formula; system; functional; maximum first-shell Sn–neighbour separation r_max [Å]; out-of-plane strain normal to (001) [%]
herzenbergite (tin(II) sulfide); +1.5% biaxial strain in the (001) plane; HSE06; 2.664; -1.937